DFT results

PBE0-D3(BJ) predicts that the gas-phase reaction ZrEtCl3 → ZrEtCl2 + Cl has a Zr-L bond length in the reactant (L = leaving ligand, bound through Cl) of 2.334 Å, a cumulative Wiberg-Mayer bond order of the leaving ligand to the remaining fragment of 1.02, a relaxed stretching force constant of the bond being broken of 230 N/m, a net Bader charge on the leaving group in the reactant of -0.62 e and a non-ZPE-corrected dissociation energy to fragments in their unrelaxed geometries of 523 kJ mol⁻¹.